r2SCAN+U gives Zn2Fe3VO8 (C2/m) an energy separation to the next valence band of the same spin of 0.09 eV.
r2SCAN shifted to the HSE06 gap predicts that orthorhombic Gd2USe5 (Pnma) has a long-wavelength limit of the optical refractive index n_∞ of 2.88, a high-frequency dielectric constant ε_∞ of 8.32, a real part of the complex refractive index at 589 nm of 3.22, a Δn (long-wavelength limit) of 0.131, a birefringence (λ = 589 nm) of 0.300 and an E_onset (direct absorption, α = 1/μm) of 1.57 eV.
r²SCAN predicts that hexagonal TiMnGa (P6_3/mmc) has a R at λ = 450 nm of 44 %, a R at λ = 550 nm of 53 %, a R at λ = 633 nm of 56 % and a R at λ = 650 nm of 56 %.
r²SCAN predicts that tetragonal ScMgSb (P4/nmm) has an electron occupation of the 3d subshell per scandium atom of 2.1, a DOS-weighted average of E − E_F over occupied Sc 3d states of -1.54 eV, an electron occupation of the 5s subshell per antimony atom of 1.7, a DOS-weighted average of E − E_F over occupied Sb 5s states of -9.87 eV, an electron occupation of the 5p subshell per antimony atom of 4.4 and a DOS-weighted average of E − E_F over occupied Sb 5p states of -3.09 eV.
HSE06 gives cubic AuAs2 (Pa-3) a computed energy band gap of 0.00 eV.
r²SCAN gives orthorhombic Ca5LaAg6 (Cmmm) a bulk elastic modulus of 43 GPa.
r2SCAN+rVV10 gives tetragonal Ba2IrInN (P4/mmm) a R at λ = 450 nm of 46 %, a R at λ = 550 nm of 46 %, a R at λ = 633 nm of 58 % and a R at λ = 650 nm of 60 %.
r2SCAN+U gives CuMgPt2O6 (Cmmm) a Néel temperature of 31 K, a T_MFA of 38 K, a Weiss temperature of 14 K, a magnon band width of 35 meV, a maximum magnon velocity of 7.4 km s⁻¹ and a minimum spin-wave velocity of 4.7 km s⁻¹.
r²SCAN predicts that hexagonal YbHg2 (P6/mmm) has a free-carrier plasma frequency of 4.16 eV, an rms electron group velocity at E_F of 4.81 ×10⁵ m/s, a figure of merit ρ_0λ of 14.6 ×10⁻¹⁶ Ω m², a min. plasma freq. of 3.73 eV, an ω_p,max of 4.91 eV and a ρ_0λ along the best axis of 11.8 ×10⁻¹⁶ Ω m².
r2SCAN+rVV10 gives orthorhombic Ca2GeSe4 (Pnma) a hole eff. mass (b direction) of 0.95 m_0, a hole eff. mass (a direction) of 1.3 m_0 and an effective hole mass along the crystallographic c axis of 3.2 m_0.
r²SCAN predicts that MgMn2O4 (I41/amd) has an average manganese spin moment with its induced spin polarisation included of 3.94 μB.
r²SCAN predicts that La2YPdPt2Sn3 (Amm2) has an interband contribution to ε_2 at 3 eV of 13 and an interband contribution to ε_2 at 5 eV of 8.7.
r²SCAN predicts that tetragonal VPd4Pt4 (I4/mmm) has a Pt–Pt nearest-neighbor distance of 2.67 Å, a closest V–Pt contact distance of 2.71 Å and a closest V–Pd contact distance of 2.72 Å.
r²SCAN predicts that orthorhombic Ni2Pt2Cu (Immm) has a DOS(E_F) of 0.82 per eV per atom.
HSE06 gives monoclinic Lu(OH)2Br (P2_1/m) a computed energy band gap of 5.37 eV.
r²SCAN gives PrOs4B4 (P42/n) a free-carrier plasma energy without interband screening of 2.04 eV, an energy of the lowest-lying plasmon of 19.58 eV, a total solar absorptance of an opaque surface of 51 %, a light transmittance τ_v of a 10 nm layer of 21 %, a hyperbolic spectral bandwidth Δ(ħω) of 0.00 eV and a mean ε2 over 800–2500 nm (interband only, no Drude term) of 18.
r2SCAN+rVV10 gives monoclinic Cs4ZrO4 (P2_1/c) a CBM effective mass of 0.49 m_0.
r2SCAN+rVV10 gives Sn-119 Moessbauer spectrometry of orthorhombic MgSn2Te3 (Fddd) an average isomer shift relative to CaSnO3 or SnO2 of 3.60 mm/s.
r2SCAN+rVV10 gives orthorhombic CuInTiTe3 (Cmcm) a free-carrier plasma frequency of 1.25 eV, an rms electron group velocity at E_F of 3.21 ×10⁵ m/s, a figure of merit ρ_0λ of 111 ×10⁻¹⁶ Ω m², a min. plasma freq. of 0.96 eV, an ω_p,max of 1.47 eV and a ρ_0λ along the best axis of 85.2 ×10⁻¹⁶ Ω m².
r2SCAN shifted to the HSE06 gap predicts that monoclinic TlBa2ReN4 (P2_1/m) has a long-wavelength limit of the optical refractive index n_∞ of 2.52, a high-frequency dielectric constant ε_∞ of 6.37, a real part of the complex refractive index at 589 nm of 2.72, a Δn (long-wavelength limit) of 0.054, a birefringence (λ = 589 nm) of 0.076 and a V-number of 8.9.
r²SCAN predicts that orthorhombic TiCr2B4 (Immm) has an interband contribution to ε_2 at 0.5 eV of 77, an interband contribution to ε_2 at 0.75 eV of 46, an interband contribution to ε_2 at 1 eV of 40, an interband contribution to ε_2 at 1.25 eV of 34, an interband contribution to ε_2 at 1.5 eV of 29 and an interband contribution to ε_2 at 2 eV of 21.
r²SCAN predicts that monoclinic KH2PO3S (Cm) has a size of the H NMR quadrupolar coupling C_Q of 0.153 MHz, a highest NQR transition frequency for H of 0.119 MHz, a P-site V_zz of -3.60 ×10²¹ V/m², an asymmetry parameter η of the P EFG tensor of 0.48, a S-site V_zz of 17.9 ×10²¹ V/m² and an asymmetry parameter η of the S EFG tensor of 0.04.
r2SCAN+rVV10 gives trigonal Na2SnGeP2 (P3m1) an ab-plane hole mass of 3.4 m_0 and an effective hole mass along the crystallographic c axis of 0.17 m_0.
r²SCAN predicts that tetragonal Y2NbRu5Si2 (P4/mbm) has an interband contribution to ε_2 at 0.5 eV of 26, an interband contribution to ε_2 at 0.75 eV of 14, an interband contribution to ε_2 at 1 eV of 17, an interband contribution to ε_2 at 1.25 eV of 21, an interband contribution to ε_2 at 1.5 eV of 18 and an interband contribution to ε_2 at 2 eV of 22.